Computed values

When AgBiW2O8 (silver bismuth tungsten oxide) (space group I-4) is calculated with r²SCAN, the valence-band hole effective mass within the ab plane is 9.4 m_e and the hole effective mass along the c axis is 27 m_e.
We ran r²SCAN+rVV10 on BaSrAsI (space group R3m) and found that its valence-band hole effective mass within the ab plane is 2.9 m_e and its hole effective mass along the c axis is 6.5 m_e.
We ran r²SCAN+rVV10 on SrCdGeCl6 (space group P42nm) and found that its valence-band hole effective mass within the ab plane is 1.4 m_e and its hole effective mass along the c axis is 46 m_e.
When Rb2CuTaS4 (rubidium copper tantalum sulfide) (space group Fddd) is calculated with r²SCAN+rVV10, the hole effective mass along [100] is 1.2 m_e and the effective hole mass parallel to b is 6.5 m_e.
We ran r²SCAN+rVV10 on S2Br2 (space group Aea2) and found that its hole effective mass along [100] is 0.81 m_e, its hole effective mass along the c axis is 1.1 m_e and its effective hole mass parallel to b is 17 m_e.
We ran r²SCAN+rVV10 on NaTl2Br3 (sodium thallium bromide) (space group Immm) and found that its effective hole mass parallel to b is 0.49 m_e, its hole effective mass along the c axis is 0.66 m_e and its hole effective mass along [100] is 1.8 m_e.
We ran r²SCAN+rVV10 on Ag2HgSiTe2Se2 (space group C2) and found that its hole mass 6° off the ab-plane normal is 0.61 m_e, its effective hole mass parallel to b is 0.64 m_e and its mh at 6° to [100] is 1.4 m_e.
We ran r²SCAN on LiCa2YSe4 (space group P2/m) and found that its effective hole mass mh parallel to [101] is 0.86 m_e, its effective hole mass parallel to b is 0.92 m_e and its effective hole mass mh parallel to [10−1] is 1.0 m_e.
We ran r²SCAN+U on KVO(PO4) (space group P212121) and found that its effective hole mass parallel to b is 17 m_e and its hole effective mass along the c axis is 44 m_e.
We ran r²SCAN on BaSrGeO4 (space group P21/m) and found that its effective hole mass parallel to b is 1.3 m_e and its m*h (9° off [101]) is 11 m_e.
When Sn(SH)I (space group C2/m) is calculated with r²SCAN+rVV10, the effective hole mass parallel to b is 0.81 m_e, the mh at 2° to [001] is 1.3 m_e and the effective hole mass along a direction tilted 2° from the normal to the b–c plane is 2.8 m_e.
We ran r²SCAN on RbYS4 (rubidium yttrium sulfide) (space group P4/nbm) and found that its valence-band hole effective mass within the ab plane is 0.34 m_e.
We ran r²SCAN+U on FeZr2F11 (iron zirconium fluoride) (space group Ibam) and found that its effective hole mass parallel to b is 6.2 m_e, its hole effective mass along [100] is 13 m_e and its hole effective mass along the c axis is 36 m_e.
We ran r²SCAN+rVV10 on C12H12AgNO3S (space group P21) and found that its effective hole mass parallel to b is 5.8 m_e.
When Ag3TiF9 (space group Cc) is calculated with r²SCAN, the m*h (16° off [10−1]) is 13 m_e, the m*h (6° off [101]) is 26 m_e and the effective hole mass parallel to b is 40 m_e.
When intermetallic SrCaSn (space group Pnma) is calculated with r²SCAN, the hole effective mass along [100] is 0.24 m_e, the effective hole mass parallel to b is 1.7 m_e and the hole effective mass along the c axis is 2.2 m_e.
When MgZnZrO4 (space group Imma) is calculated with r²SCAN, the hole effective mass along the c axis is 1.8 m_e, the hole effective mass along [100] is 2.0 m_e and the effective hole mass parallel to b is 4.5 m_e.
When CsHSO4 (space group P21/c) is calculated with r²SCAN, the mh at 7° to [001] is 20 m_e and the effective hole mass parallel to b is 24 m_e.
When TlZrF5 (thallium zirconium fluoride) (space group P21/c) is calculated with r²SCAN, the mh at 8° to [001] is 1.6 m_e, the effective hole mass along a direction tilted 8° from the normal to the b–c plane is 2.2 m_e and the effective hole mass parallel to b is 2.9 m_e.
We ran r²SCAN+rVV10 on Tl3NpPu2Te6 (thallium neptunium plutonium telluride) (space group C2/m) and found that its m*h (9° off [101]) is 0.49 m_e, its effective hole mass parallel to b is 0.65 m_e and its m*h (14° off [10−1]) is 1.1 m_e.
We ran r²SCAN+rVV10 on Cs3DyEr2Te6 (cesium dysprosium erbium telluride) (space group C2/m) and found that its effective hole mass parallel to b is 0.37 m_e, its hole effective mass along [100] is 0.37 m_e and its hole effective mass mh* normal to the (001) plane is 2.8 m_e.
When CaAgScTe3 (calcium silver scandium telluride) (space group C2/m) is calculated with r²SCAN+rVV10, the effective hole mass parallel to b is 0.14 m_e, the mh at 13° to [001] is 0.82 m_e and the effective hole mass along a direction tilted 13° from the normal to the b–c plane is 1.5 m_e.
We ran r²SCAN+U+rVV10 on RbCaMnBr5 (rubidium calcium manganese bromide) (space group C2/c) and found that its effective hole mass along a direction tilted 12° from the normal to the b–c plane is 1.8 m_e and its mh at 12° to [001] is 5.3 m_e.
We ran r²SCAN+rVV10 on C14H12N4 (space group P-1) and found that its hole effective mass along [100] is 2.6 m_e.